Relaxed structures from a DFT study of these cases:
- an O vacancy with added F near the interface of monoclinic HfO2(001) on amorphous SiO2
- an O vacancy near the interface of monoclinic HfO2(001) on amorphous SiO2

They can include metastable forms and reference structures, such as a clean host or a free molecule. Learned potentials proposed many of the starting structures, and made any amorphous part.

A periodic cell (FHf50O177Si39, charge -1), relaxed in r2SCAN:
267
Lattice="11.4649 0 0 0.1224 11.5557 0 0 0 26.6217" pbc="T T T"
O 10.49 1.857 0.097
O 0.526 4.124 0.065
O 2.855 8.684 0.076
O 7.903 8.811 0.111
O 3.446 11.358 0.06
O 1.187 6.793 0.216
O 6.18 4.251 0.321
O 2.767 2.337 0.493
O 9.645 5.321 0.506
O 0.552 9.362 0.465
O 7.426 0.244 0.638
Hf 5.639 11.418 0.736
F 5.328 7.116 0.772
Hf 9.989 9.04 0.977
Hf 3.23 6.773 1.087
Hf 0.774 2.256 1.229
Hf 7.794 4.497 1.266
Hf 9.104 0.79 1.4
Hf 4.764 3.223 1.41
Hf 2.398 10.143 1.549
Hf 0.099 5.593 1.612
O 1.177 0.345 1.736
O 8.316 2.682 1.802
O 3.691 4.932 1.791
Hf 6.839 8.042 1.774
O 5.845 9.732 1.897
O 10.599 7.365 1.982
O 5.49 1.461 2.364
O 7.732 6.181 2.441
O 10.096 10.688 2.381
O 3.316 8.372 2.521
O 0.91 3.797 2.552
O 10.807 1.754 2.73
O 1.747 6.307 2.732
O 8.571 8.675 2.723
O 3.868 11.019 2.707
O 6.316 4.011 2.834
O 3.545 2.86 3.215
O 10.322 5.117 3.227
O 1.17 9.751 3.177
O 8.138 0.56 3.286
O 5.816 7.522 3.451
Hf 0.334 11.548 3.636
Hf 7.151 2.292 3.711
Hf 2.629 4.623 3.72
Hf 9.515 6.986 3.739
Hf 4.734 9.345 3.795
Hf 3.983 1.054 4.028
Hf 8.649 10.314 4.125
Hf 10.87 3.335 4.166
Hf 6.316 5.676 4.202
Hf 1.887 8.044 4.197
O 1.938 0.788 4.381
O 8.87 3.029 4.506
O 4.34 5.311 4.515
O 11.232 7.603 4.528
O 6.656 9.995 4.473
O 5.881 1.331 5.034
O 10.563 10.541 5.046
O 1.318 3.608 5.095
O 8.254 5.909 5.107
O 3.847 8.059 5.242
O 11.152 1.467 5.333
O 4.428 10.823 5.349
O 6.626 3.764 5.399
O 2.058 6.032 5.384
O 8.934 8.376 5.372
O 3.599 2.053 5.897
O 8.293 11.314 5.923
O 10.511 4.364 5.959
O 1.373 8.853 6.006
O 5.998 6.519 6.084
Hf 1.604 1.716 6.276
Hf 10.86 8.592 6.335
Hf 6.286 10.923 6.303
Hf 8.494 4.042 6.356
Hf 3.923 6.335 6.399
Hf 3.146 9.641 6.637
Hf 9.927 0.401 6.708
Hf 5.329 2.729 6.721
Hf 0.793 5.041 6.779
Hf 7.713 7.321 6.797
O 2.139 11.422 7.006
O 8.994 2.225 7.14
O 6.751 9.091 7.126
O 4.398 4.497 7.179
O 11.296 6.806 7.217
O 10.889 10.255 7.636
O 6.231 1.036 7.663
O 1.667 3.327 7.711
O 8.591 5.626 7.781
O 4.03 7.924 7.81
O 0.115 1.267 7.944
O 4.808 10.498 7.924
O 7.033 3.605 8.006
O 2.441 5.894 8.041
O 9.371 8.168 8.039
O 8.837 0.06 8.517
O 4.281 2.393 8.548
O 2.024 9.277 8.492
O 11.165 4.676 8.631
O 6.687 7.01 8.709
Hf 1.121 11.065 8.849
Hf 7.923 1.85 8.901
Hf 5.672 8.781 8.937
Hf 3.337 4.182 8.973
Hf 10.249 6.486 9.063
Hf 4.727 0.562 9.274
Hf 9.391 9.81 9.345
Hf 0.177 2.861 9.365
Hf 7.113 5.182 9.439
Hf 2.515 7.557 9.428
O 2.727 0.221 9.662
O 7.409 9.512 9.736
O 9.652 2.408 9.881
O 5.109 4.862 9.877
O 0.541 7.095 9.904
O 11.271 10.098 10.195
O 6.61 0.81 10.257
O 2.034 3.142 10.306
O 8.975 5.36 10.419
O 4.443 7.708 10.42
O 0.478 0.961 10.535
O 7.347 3.266 10.542
O 5.149 10.206 10.514
O 2.838 5.569 10.638
O 9.698 7.894 10.734
O 4.336 1.587 11.078
O 2.123 8.835 11.101
O 8.982 10.936 11.137
O 11.267 3.844 11.267
Hf 2.331 1.18 11.513
O 6.724 6.092 11.536
Hf 9.231 3.604 11.592
Hf 4.716 5.904 11.626
Hf 7.076 10.431 11.598
Hf 0.128 8.24 11.69
Hf 6.145 2.169 11.791
Hf 10.766 11.516 11.812
Hf 3.862 9.444 11.899
Hf 1.57 4.563 12.023
Hf 8.43 7.003 12.361
O 7.55 8.735 12.381
O 3.046 11.127 12.37
O 5.018 3.821 12.498
O 1.471 6.87 12.561
O 11.028 9.823 12.708
O 9.654 1.629 12.805
O 2.546 2.86 12.844
O 7.219 0.643 12.887
O 4.007 7.717 13.035
O 0.709 0.648 13.133
O 7.62 3.051 13.055
O 9.375 4.91 13.105
O 5.477 10.471 13.093
O 10.498 7.057 13.172
O 3.297 5.384 13.273
Si 4.003 3.062 13.538
O 4.778 1.558 13.625
Si 8.261 1.682 13.646
Si 2.715 6.872 13.589
O 0.505 4.771 13.665
Si 10.612 5.572 13.933
Si 5.038 0.007 14.242
O 1.604 9.806 14.265
O 8.081 6.909 14.357
Si 0.842 11.277 14.444
O 3.878 3.496 15.048
O 10.795 11.035 15.041
O 2.275 7.378 15.075
O 3.946 10.971 15.097
O 8.206 1.657 15.275
O 6.141 0.218 15.399
O 10.431 5.397 15.542
Si 1.587 8.776 15.529
O 8.935 9.136 15.523
O 1.54 0.4 15.695
Si 8.221 7.674 15.745
O 11.495 8.635 15.927
Si 10.334 9.784 15.973
Si 6.889 1.37 16.227
Si 2.9 11.091 16.302
O 5.993 2.724 16.425
O 6.763 7.864 16.402
Si 4.599 3.568 16.473
O 2.408 9.578 16.694
O 4.775 5.146 16.768
O 9.035 6.93 16.971
Si 10.258 5.883 17.066
O 3.522 2.96 17.504
O 10.216 10.342 17.473
O 3.412 0.299 17.568
O 0.148 6.605 17.584
O 4.56 7.706 17.631
O 7.203 0.781 17.703
Si 6.068 8.323 17.767
Si 4.193 6.144 17.908
O 6.29 9.912 17.866
O 2.613 5.983 18.1
O 10.012 4.714 18.211
Si 3.069 1.678 18.356
O 1.49 1.697 18.672
Si 7.021 11.083 18.711
Si 1.209 6.383 18.771
Si 10.055 10.585 19.044
O 6.629 7.71 19.177
O 4.955 5.671 19.253
O 10.723 0.378 19.442
O 8.459 10.672 19.362
O 1.375 7.729 19.633
O 3.963 1.733 19.684
Si 10.706 4.4 19.674
O 0.653 5.198 19.722
Si 0.372 1.477 19.829
O 10.761 9.377 19.87
O 5.949 11.397 19.88
O 11.01 2.848 19.96
Si 6.118 6.449 20.051
O 7.366 5.473 20.307
O 1.818 10.158 20.437
Si 0.739 8.937 20.473
Si 4.816 0.807 20.686
O 9.785 4.876 20.92
O 1.175 1.03 21.187
O 5.827 1.754 21.501
Si 8.317 5.048 21.543
O 5.445 6.841 21.484
O 3.674 0.015 21.56
Si 2.189 11.268 21.577
O 5.182 4.221 22.001
O 0.535 8.51 22.026
O 7.727 3.638 22.147
Si 6.228 3.036 22.379
Si 5.022 5.73 22.588
O 8.299 6.245 22.659
O 1.695 10.637 23.008
O 3.556 5.906 23.183
Si 0.722 9.361 23.389
O 6.031 5.837 23.846
O 6.069 2.493 23.902
O 10.75 9.839 23.93
Si 7.404 6.644 23.973
O 7.083 8.196 24.249
O 10.111 0.726 24.324
O 11.242 3.013 24.418
O 1.739 4.701 24.404
O 8.252 10.426 24.501
O 3.544 1.477 24.587
Si 3.243 5.218 24.634
O 1.32 8.422 24.56
O 10.734 5.534 24.748
Si 9.781 10.789 24.796
Si 4.826 2.462 24.92
O 4.182 3.93 24.938
Si 0.344 4.382 25.075
Si 11.086 1.631 25.201
O 8.166 6.061 25.277
Si 7.242 9.433 25.313
O 1.124 1.08 25.63
O 5.914 10.213 25.739
O 3.477 6.216 25.824
Si 9.699 6.246 25.763
Si 2.751 1.131 25.965
O 10.154 7.756 25.981
Si 1.36 8.283 26.164
O 5.24 1.878 26.388
O 9.941 10.784 26.41

A periodic cell (FHf50O177Si39, net moment 1 μB), relaxed in r2SCAN:
267
Lattice="11.4649 0 0 0.1224 11.5557 0 0 0 26.6217" pbc="T T T"
O 10.509 1.855 0.114
O 0.563 4.109 0.073
O 2.848 8.661 0.082
O 7.948 8.891 0.114
O 3.448 11.334 0.082
O 1.176 6.781 0.243
O 6.094 4.244 0.327
O 2.787 2.312 0.511
O 9.662 5.31 0.514
O 0.564 9.352 0.506
O 7.44 0.232 0.657
Hf 5.667 11.349 0.704
F 5.204 7.184 0.798
Hf 9.976 9.045 0.969
Hf 3.224 6.743 1.064
Hf 0.79 2.244 1.23
Hf 7.721 4.601 1.234
Hf 9.102 0.826 1.404
Hf 4.742 3.188 1.394
Hf 2.409 10.12 1.541
Hf 0.06 5.573 1.607
Hf 6.934 7.863 1.681
O 1.198 0.325 1.775
O 8.294 2.723 1.788
O 3.623 4.895 1.792
O 5.835 9.638 1.819
O 10.614 7.368 2.022
O 5.478 1.445 2.379
O 10.116 10.691 2.401
O 0.899 3.786 2.558
O 7.791 6.109 2.648
O 3.256 8.356 2.562
O 10.821 1.751 2.747
O 8.585 8.651 2.722
O 3.894 10.957 2.746
O 6.27 4.027 2.833
O 1.721 6.285 2.757
O 3.525 2.833 3.237
O 8.155 0.578 3.297
O 10.352 5.13 3.272
O 1.249 9.745 3.268
O 5.834 7.491 3.42
Hf 0.217 0.006 3.656
Hf 7.154 2.313 3.671
Hf 2.63 4.596 3.71
Hf 4.878 9.314 3.688
Hf 9.498 6.976 3.757
Hf 3.995 1.037 4.027
Hf 1.781 7.949 4.141
Hf 8.677 10.311 4.089
Hf 10.866 3.339 4.174
Hf 6.329 5.657 4.228
O 1.948 0.77 4.41
O 6.669 10.001 4.434
O 8.862 3.055 4.512
O 4.321 5.35 4.51
O 11.252 7.551 4.577
O 5.882 1.313 5.034
O 10.558 10.548 5.045
O 1.321 3.622 5.112
O 3.661 8.236 5.144
O 8.244 5.931 5.201
O 11.159 1.464 5.341
O 4.393 10.707 5.322
O 6.616 3.778 5.403
O 2.056 6.075 5.4
O 8.966 8.389 5.378
O 3.61 2.033 5.907
O 1.378 8.981 5.919
O 8.287 11.289 5.92
O 10.512 4.365 5.986
O 5.956 6.609 6.065
Hf 1.607 1.725 6.288
Hf 6.285 10.951 6.284
Hf 8.494 4.051 6.373
Hf 3.926 6.348 6.379
Hf 10.866 8.615 6.351
Hf 9.912 0.406 6.712
Hf 5.329 2.736 6.721
Hf 3.134 9.648 6.732
Hf 0.786 5.055 6.796
Hf 7.716 7.338 6.816
O 2.159 11.437 7.041
O 8.982 2.222 7.136
O 4.381 4.527 7.149
O 6.728 9.12 7.099
O 11.327 6.85 7.241
O 10.893 10.268 7.646
O 6.222 1.033 7.656
O 1.667 3.343 7.716
O 8.591 5.638 7.814
O 4.016 7.952 7.765
O 0.114 1.279 7.949
O 4.79 10.514 7.924
O 7.029 3.615 8.008
O 2.456 5.913 8.038
O 9.363 8.185 8.036
O 8.837 0.071 8.52
O 4.291 2.421 8.546
O 2.019 9.289 8.5
O 11.174 4.702 8.639
O 6.677 7.027 8.697
Hf 7.925 1.862 8.911
Hf 5.677 8.802 8.942
Hf 1.105 11.102 8.876
Hf 3.336 4.201 8.979
Hf 10.244 6.507 9.082
Hf 4.718 0.587 9.286
Hf 0.176 2.882 9.376
Hf 9.393 9.823 9.36
Hf 7.115 5.196 9.456
Hf 2.507 7.553 9.454
O 2.721 0.239 9.67
O 7.403 9.53 9.723
O 9.649 2.43 9.874
O 5.106 4.879 9.868
O 0.545 7.098 9.924
O 11.275 10.119 10.204
O 6.604 0.83 10.255
O 2.039 3.163 10.306
O 8.98 5.383 10.437
O 4.441 7.725 10.393
O 0.474 0.982 10.544
O 7.349 3.284 10.547
O 5.147 10.223 10.511
O 2.839 5.592 10.638
O 9.702 7.918 10.724
O 4.331 1.606 11.076
O 2.124 8.841 11.105
O 8.979 10.95 11.137
O 11.268 3.85 11.27
Hf 2.326 1.197 11.531
O 6.721 6.102 11.525
Hf 9.231 3.612 11.607
Hf 4.715 5.91 11.636
Hf 7.072 10.448 11.604
Hf 0.129 8.25 11.709
Hf 6.143 2.183 11.801
Hf 10.763 11.53 11.831
Hf 3.868 9.458 11.903
Hf 1.569 4.579 12.036
Hf 8.427 7.012 12.369
O 7.541 8.744 12.363
O 3.044 11.136 12.362
O 5.016 3.839 12.496
O 1.475 6.879 12.572
O 11.012 9.83 12.712
O 9.65 1.645 12.805
O 2.548 2.876 12.849
O 7.222 0.655 12.884
O 4.019 7.708 13.01
O 0.711 0.655 13.139
O 7.617 3.061 13.061
O 9.372 4.916 13.112
O 5.475 10.489 13.089
O 10.494 7.061 13.159
O 3.297 5.388 13.277
Si 4.005 3.079 13.548
O 4.783 1.573 13.615
Si 2.725 6.881 13.596
Si 8.259 1.692 13.657
O 0.499 4.778 13.664
Si 10.609 5.582 13.94
Si 5.041 0.023 14.248
O 8.073 6.918 14.347
O 1.608 9.82 14.261
Si 0.846 11.29 14.459
O 10.798 11.038 15.045
O 3.882 3.501 15.058
O 2.301 7.399 15.074
O 3.942 10.991 15.089
O 8.21 1.664 15.281
O 6.146 0.231 15.396
O 10.437 5.42 15.542
Si 1.598 8.792 15.531
O 8.945 9.127 15.51
O 1.544 0.416 15.701
Si 8.213 7.678 15.744
O 11.505 8.637 15.915
Si 10.339 9.78 15.974
Si 6.893 1.377 16.239
Si 2.908 11.11 16.309
O 6 2.733 16.427
O 6.75 7.878 16.382
Si 4.607 3.58 16.485
O 2.414 9.596 16.694
O 4.78 5.16 16.762
O 9.011 6.919 16.966
Si 10.247 5.888 17.073
O 3.533 2.973 17.518
O 10.216 10.324 17.475
O 3.432 0.317 17.565
O 0.118 6.633 17.603
O 4.554 7.718 17.62
O 7.206 0.78 17.708
Si 6.065 8.322 17.76
Si 4.177 6.158 17.896
O 6.302 9.909 17.866
O 2.593 5.998 18.054
O 10.016 4.696 18.19
Si 3.082 1.688 18.368
O 1.502 1.694 18.678
Si 7.029 11.078 18.718
Si 1.203 6.382 18.765
Si 10.064 10.573 19.049
O 6.629 7.687 19.157
O 4.915 5.68 19.251
O 10.74 0.363 19.435
O 8.467 10.669 19.366
O 1.384 7.712 19.649
O 3.975 1.734 19.695
Si 10.712 4.383 19.655
O 0.662 5.176 19.698
Si 0.381 1.466 19.83
O 10.769 9.364 19.873
O 5.952 11.388 19.881
O 11.011 2.833 19.956
Si 6.109 6.429 20.033
O 7.343 5.428 20.265
O 1.825 10.144 20.446
Si 0.746 8.924 20.48
Si 4.824 0.798 20.692
O 9.783 4.873 20.887
O 1.18 1.018 21.192
O 5.839 1.74 21.509
Si 8.311 5.035 21.5
O 5.46 6.826 21.475
O 3.68 0.008 21.565
Si 2.197 11.257 21.582
O 5.199 4.208 22.018
O 0.541 8.499 22.036
O 7.742 3.631 22.138
Si 6.248 3.022 22.381
Si 5.041 5.723 22.587
O 8.286 6.259 22.586
O 1.707 10.626 23.018
O 3.574 5.894 23.186
Si 0.731 9.352 23.394
O 6.046 5.853 23.846
O 6.099 2.469 23.906
Si 7.44 6.63 23.936
O 10.763 9.833 23.942
O 10.136 0.728 24.327
O 7.157 8.181 24.262
O 11.234 3.015 24.434
O 1.768 4.633 24.38
O 8.273 10.452 24.492
O 3.56 1.446 24.592
Si 3.261 5.175 24.616
O 1.312 8.412 24.579
O 10.811 5.559 24.777
Si 9.803 10.795 24.798
Si 4.852 2.429 24.915
O 4.205 3.897 24.929
Si 0.377 4.37 25.079
Si 11.099 1.633 25.211
O 8.239 5.981 25.181
Si 7.283 9.44 25.296
O 1.138 1.088 25.659
O 5.934 10.21 25.691
O 3.448 6.162 25.827
Si 9.72 6.231 25.759
Si 2.772 1.112 25.971
O 10.163 7.743 26.008
Si 1.344 8.268 26.178
O 5.247 1.838 26.389
O 9.971 10.792 26.415

A periodic cell (FHf50O177Si39, net moment 1 μB), relaxed in r2SCAN:
267
Lattice="11.4649 0 0 0.1224 11.5557 0 0 0 26.6217" pbc="T T T"
O 10.505 1.883 0.122
O 0.558 4.107 0.128
O 2.883 8.663 0.128
O 7.94 8.904 0.116
O 3.431 11.328 0.079
O 1.226 6.764 0.235
O 6.169 3.981 0.311
F 6.892 6.421 0.271
O 2.792 2.313 0.53
O 9.631 5.342 0.469
O 0.574 9.336 0.523
O 7.438 0.235 0.662
Hf 5.671 11.341 0.659
Hf 9.955 9.043 0.966
Hf 3.322 6.768 1.149
Hf 7.721 4.549 1.232
Hf 0.784 2.245 1.255
Hf 9.109 0.821 1.41
Hf 4.722 3.139 1.393
Hf 0.072 5.593 1.609
Hf 6.804 7.877 1.633
Hf 2.393 10.126 1.561
O 1.187 0.327 1.793
O 8.326 2.726 1.816
O 3.671 4.896 1.816
O 5.795 9.621 1.813
O 10.602 7.379 2.015
O 5.468 1.438 2.383
O 10.102 10.684 2.411
O 0.895 3.792 2.582
O 7.764 6.128 2.609
O 3.233 8.376 2.61
O 8.52 8.655 2.697
O 10.812 1.752 2.757
O 6.274 4.029 2.83
O 1.722 6.284 2.777
O 3.877 10.959 2.768
O 8.146 0.579 3.298
O 3.509 2.827 3.252
O 10.328 5.135 3.251
O 1.227 9.749 3.287
O 5.838 7.522 3.438
Hf 0.199 0.006 3.672
Hf 7.144 2.311 3.68
Hf 2.623 4.594 3.724
Hf 9.454 6.984 3.728
Hf 4.84 9.326 3.724
Hf 3.978 1.036 4.043
Hf 8.652 10.303 4.083
Hf 10.851 3.353 4.177
Hf 6.32 5.66 4.213
Hf 1.75 7.95 4.16
O 1.931 0.772 4.423
O 6.639 10.027 4.427
O 8.849 3.055 4.519
O 4.312 5.366 4.511
O 11.217 7.554 4.571
O 5.867 1.319 5.042
O 1.306 3.626 5.125
O 10.535 10.547 5.052
O 8.226 5.931 5.183
O 3.644 8.242 5.166
O 11.14 1.467 5.347
O 4.37 10.714 5.341
O 6.598 3.783 5.402
O 2.044 6.077 5.41
O 8.932 8.394 5.363
O 3.593 2.033 5.92
O 1.353 8.976 5.935
O 8.268 11.287 5.922
O 10.495 4.376 5.983
O 5.942 6.606 6.063
Hf 1.587 1.729 6.296
Hf 10.835 8.617 6.346
Hf 6.271 10.957 6.291
Hf 8.477 4.054 6.372
Hf 3.915 6.351 6.386
Hf 9.892 0.408 6.714
Hf 5.314 2.741 6.726
Hf 3.111 9.65 6.749
Hf 0.769 5.059 6.802
Hf 7.695 7.34 6.809
O 2.136 11.438 7.048
O 8.963 2.227 7.137
O 4.362 4.528 7.15
O 6.703 9.12 7.094
O 11.307 6.854 7.24
O 10.874 10.27 7.65
O 6.205 1.036 7.661
O 1.649 3.346 7.725
O 8.573 5.643 7.807
O 3.998 7.952 7.775
O 4.772 10.516 7.933
O 0.094 1.283 7.954
O 7.011 3.618 8.008
O 2.438 5.915 8.043
O 9.341 8.191 8.026
O 8.819 0.075 8.522
O 2.002 9.294 8.511
O 4.277 2.426 8.551
O 11.152 4.705 8.64
O 6.661 7.03 8.695
Hf 7.908 1.866 8.914
Hf 5.66 8.804 8.946
Hf 1.084 11.107 8.881
Hf 3.318 4.203 8.982
Hf 10.226 6.513 9.078
Hf 4.699 0.591 9.291
Hf 0.157 2.886 9.38
Hf 9.377 9.824 9.36
Hf 7.097 5.2 9.455
Hf 2.491 7.554 9.459
O 2.702 0.243 9.674
O 7.385 9.537 9.718
O 9.631 2.433 9.877
O 5.088 4.884 9.867
O 0.527 7.101 9.924
O 11.258 10.121 10.209
O 6.586 0.833 10.257
O 2.022 3.166 10.311
O 8.962 5.39 10.437
O 4.426 7.728 10.398
O 0.455 0.985 10.548
O 7.331 3.288 10.548
O 5.13 10.226 10.515
O 2.822 5.596 10.64
O 9.683 7.928 10.712
O 4.313 1.607 11.08
O 2.109 8.845 11.11
O 8.961 10.955 11.135
O 11.25 3.853 11.271
Hf 2.308 1.198 11.535
O 6.703 6.102 11.521
Hf 9.213 3.617 11.609
Hf 4.699 5.912 11.637
Hf 7.055 10.453 11.602
Hf 0.113 8.258 11.706
Hf 6.126 2.187 11.802
Hf 10.742 11.534 11.833
Hf 3.853 9.46 11.908
Hf 1.554 4.58 12.034
Hf 8.408 7.014 12.357
O 7.524 8.746 12.354
O 3.027 11.138 12.366
O 4.997 3.839 12.495
O 1.458 6.886 12.575
O 10.988 9.834 12.714
O 9.63 1.65 12.809
O 7.204 0.659 12.886
O 2.528 2.876 12.851
O 4.007 7.706 13.009
O 0.687 0.652 13.143
O 7.597 3.066 13.062
O 9.358 4.918 13.114
O 10.475 7.066 13.141
O 5.462 10.49 13.09
O 3.279 5.388 13.274
Si 3.987 3.078 13.547
O 4.763 1.573 13.616
Si 2.711 6.882 13.593
Si 8.239 1.698 13.659
O 0.484 4.782 13.659
Si 10.598 5.593 13.93
Si 5.022 0.023 14.248
O 8.045 6.915 14.33
O 1.592 9.816 14.256
Si 0.825 11.283 14.461
O 3.868 3.504 15.055
O 2.297 7.397 15.074
O 3.926 10.977 15.085
O 10.783 11.023 15.06
O 8.187 1.671 15.283
O 6.122 0.238 15.399
O 10.441 5.459 15.533
Si 1.584 8.786 15.524
O 8.928 9.108 15.518
O 1.53 0.416 15.695
Si 8.172 7.666 15.733
O 11.49 8.61 15.89
Si 10.326 9.753 15.977
Si 6.872 1.382 16.244
Si 2.89 11.105 16.303
O 5.977 2.737 16.439
O 6.705 7.886 16.351
Si 4.582 3.585 16.487
O 2.385 9.597 16.693
O 4.743 5.168 16.76
O 8.937 6.88 16.959
Si 10.205 5.889 17.066
O 3.502 2.975 17.511
O 10.221 10.27 17.488
O 3.423 0.314 17.553
O 4.508 7.73 17.59
O 7.194 0.773 17.706
O 11.489 6.681 17.653
Si 6.026 8.318 17.737
Si 4.108 6.177 17.868
O 6.283 9.9 17.862
O 2.517 6.035 17.988
O 10.008 4.651 18.134
Si 3.065 1.682 18.357
O 1.488 1.673 18.669
Si 7.017 11.066 18.712
Si 1.151 6.39 18.763
O 6.579 7.656 19.126
Si 10.054 10.544 19.057
O 4.799 5.703 19.248
O 10.73 0.339 19.427
O 8.455 10.65 19.356
Si 10.69 4.352 19.606
O 3.965 1.73 19.679
O 0.639 5.147 19.664
O 1.36 7.688 19.688
Si 0.367 1.445 19.821
O 10.992 2.809 19.937
O 10.755 9.351 19.909
O 5.944 11.381 19.877
Si 6.041 6.403 19.998
O 7.25 5.356 20.176
Si 0.734 8.913 20.512
O 1.819 10.129 20.459
Si 4.818 0.801 20.677
O 9.727 4.856 20.801
O 1.169 1.007 21.184
Si 8.257 5.037 21.404
O 5.835 1.755 21.477
O 5.436 6.808 21.457
O 3.678 0.013 21.556
Si 2.197 11.255 21.581
O 5.155 4.2 22.05
O 7.71 3.66 22.121
O 0.543 8.505 22.074
Si 6.229 3.024 22.373
O 8.241 6.334 22.398
Si 5.057 5.727 22.602
O 1.729 10.636 23.028
O 3.631 5.932 23.286
Si 0.759 9.366 23.426
O 6.12 5.855 23.811
Si 7.509 6.652 23.825
O 6.091 2.427 23.886
O 10.8 9.865 23.982
O 7.222 8.187 24.226
O 10.148 0.767 24.343
O 11.321 3.051 24.455
O 8.3 10.475 24.502
O 3.516 1.494 24.58
O 1.911 4.656 24.559
O 1.356 8.433 24.607
Si 3.402 5.22 24.735
O 10.97 5.615 24.802
Si 9.826 10.829 24.817
Si 4.859 2.407 24.912
O 8.421 5.943 24.932
O 4.309 3.909 25.013
Si 0.471 4.391 25.133
Si 11.117 1.669 25.225
Si 7.314 9.434 25.274
O 1.135 1.093 25.694
Si 9.784 6.24 25.701
O 5.948 10.184 25.667
O 3.696 6.221 25.928
Si 2.774 1.119 25.978
O 10.155 7.764 25.999
Si 1.386 8.262 26.207
O 5.205 1.732 26.364
O 9.982 10.818 26.437
